First-principles data

Crystal & Space group & System & Functional & Density of states within about 0.4 eV of the Fermi level [states/eV per atom] \\
\hline
fluorite-type Sn2Pt & Fm-3m, #225 & - & BEEF-vdW & 0.391 \\
Ga2NAs & R3m, #160 & S(N), substitution level 1/7 & r2SCAN & 0.098 \\
Pt7MgCa2P3 & I-4m2, #119 & V(Ca)×, supercell of 26 atoms & LDA & 0.375 \\
Pd3HfSc2Ge3 & Amm2, #38 & - & vdW-DF3-opt2 & 0.555 \\